Computed values

Formula, Space group, Functional, Result
NbO(AsO4), Pnma, DFT (r2SCAN), elastic constant (C44) 64.7 GPa; elastic constant (C55) 26.6 GPa; elastic constant (C66) 22.0 GPa
Ca₄MgIn₃, R3̄m, DFT (r2SCAN), elastic constant (C11) 77.1 GPa; elastic constant (C12) 19.5 GPa; elastic constant (C13) 8.9 GPa; elastic constant (C33) 88.1 GPa; elastic constant (C44) 19.2 GPa; elastic constant (C14) -13.5 GPa
Sr₄PS₂, Cmcm, r2SCAN+rVV10, elastic constant (C44) 19.2 GPa; elastic constant (C55) 27.1 GPa; elastic constant (C66) 38.4 GPa
SrLaCu2, R3m, r2SCAN+rVV10, elastic constant (C11) 56.7 GPa; elastic constant (C12) 35.6 GPa; elastic constant (C13) 17.9 GPa; elastic constant (C33) 35.7 GPa; elastic constant (C44) 8.9 GPa; elastic constant (C14) 3.8 GPa
Sc₆SiSe₅, C2/m, DFT (r2SCAN), elastic constant (C46) 17.2 GPa
Hf₆MnGa₂, P6̄2m, DFT (r2SCAN), elastic constant (C11) 190 GPa; elastic constant (C12) 66.0 GPa; elastic constant (C13) 90.4 GPa; elastic constant (C33) 131 GPa; elastic constant (C44) 84.9 GPa
BaCuBi₃, Pmn2₁, r2SCAN+rVV10, elastic constant (C11) 80.6 GPa; elastic constant (C12) 40.2 GPa; elastic constant (C13) 34.8 GPa; elastic constant (C22) 57.8 GPa; elastic constant (C23) 43.5 GPa; elastic constant (C33) 68.7 GPa
Y₂Fe₉Al₈, R3̄m, DFT (r2SCAN), elastic constant (C11) 261 GPa; elastic constant (C12) 66.9 GPa; elastic constant (C13) 38.1 GPa; elastic constant (C33) 283 GPa; elastic constant (C44) 65.3 GPa; elastic constant (C14) -3.0 GPa
Mo4GaGeC2, P-6m2, DFT (r2SCAN), elastic constant (C11) 318 GPa; elastic constant (C12) 131 GPa; elastic constant (C13) 179 GPa; elastic constant (C33) 327 GPa; elastic constant (C44) 127 GPa
Ag2Ni3F8, C2/m, r2SCAN+U, elastic constant (C11) 90.4 GPa; elastic constant (C12) 47.2 GPa; elastic constant (C13) 58.5 GPa; elastic constant (C22) 102 GPa; elastic constant (C23) 53.5 GPa; elastic constant (C33) 103 GPa
Ir₆Al₂B, Fm3̄m, DFT (r2SCAN), elastic constant (C11) 455 GPa; elastic constant (C12) 210 GPa; elastic constant (C44) 148 GPa
RuCuZnGa, Pmmm, DFT (r2SCAN), elastic constant (C11) 238 GPa; elastic constant (C12) 160 GPa; elastic constant (C13) 147 GPa; elastic constant (C22) 314 GPa; elastic constant (C23) 74.9 GPa; elastic constant (C33) 283 GPa
La₂CoNiSn₄, Amm2, DFT (r2SCAN), elastic constant (C44) 30.8 GPa; elastic constant (C55) 50.0 GPa; elastic constant (C66) 44.1 GPa
ZrTi₂In, P4/mmm, DFT (r2SCAN), elastic constant (C11) 113 GPa; elastic constant (C12) 107 GPa; elastic constant (C13) 79.7 GPa; elastic constant (C33) 117 GPa; elastic constant (C44) 66.2 GPa; elastic constant (C66) 90.8 GPa
NbRh₂, Cmmm, DFT (r2SCAN), elastic constant (C11) 362 GPa; elastic constant (C12) 193 GPa; elastic constant (C13) 210 GPa; elastic constant (C22) 380 GPa; elastic constant (C23) 180 GPa; elastic constant (C33) 403 GPa
Mg(O2)F2, C2/m, r2SCAN+rVV10, elastic constant (C44) 3.0 GPa; elastic constant (C55) 3.9 GPa; elastic constant (C66) 37.9 GPa; elastic constant (C15) -1.3 GPa; elastic constant (C25) 1.6 GPa; elastic constant (C35) -1.0 GPa
ZnCrO₄, P2₁/c, DFT (r2SCAN), elastic constant (C44) 27.1 GPa; elastic constant (C55) 27.6 GPa; elastic constant (C66) 33.7 GPa; elastic constant (C15) -15.1 GPa; elastic constant (C25) -11.4 GPa; elastic constant (C35) -29.1 GPa
CrRu5, Cm, DFT (r2SCAN), elastic constant (C44) 175 GPa; elastic constant (C55) 181 GPa; elastic constant (C66) 167 GPa; elastic constant (C15) -16.6 GPa; elastic constant (C25) 9.6 GPa; elastic constant (C35) 4.4 GPa
BaPdAgSn₂, P4/nmm, DFT (r2SCAN), elastic constant (C11) 110 GPa; elastic constant (C12) 28.5 GPa; elastic constant (C13) 55.0 GPa; elastic constant (C33) 95.9 GPa; elastic constant (C44) 25.6 GPa; elastic constant (C66) 19.4 GPa
Y₆SiSe₅, C2/m, DFT (r2SCAN), elastic constant (C46) 22.2 GPa
La₂AlSn₂, C2/m, DFT (r2SCAN), elastic constant (C44) 59.0 GPa; elastic constant (C55) 17.1 GPa; elastic constant (C66) 29.7 GPa; elastic constant (C15) -12.6 GPa; elastic constant (C25) 2.5 GPa; elastic constant (C35) -16.7 GPa
V₇Ni, I4/mmm, DFT (r2SCAN), elastic constant (C11) 274 GPa; elastic constant (C12) 167 GPa; elastic constant (C13) 143 GPa; elastic constant (C33) 288 GPa; elastic constant (C44) 49.7 GPa; elastic constant (C66) 89.0 GPa
Ru4Al13, C2/m, DFT (r2SCAN), elastic constant (C11) 272 GPa; elastic constant (C12) 98.1 GPa; elastic constant (C13) 79.3 GPa; elastic constant (C22) 252 GPa; elastic constant (C23) 56.6 GPa; elastic constant (C33) 285 GPa
MgAs₂S₄, C2/m, r2SCAN+rVV10, elastic constant (C46) -4.1 GPa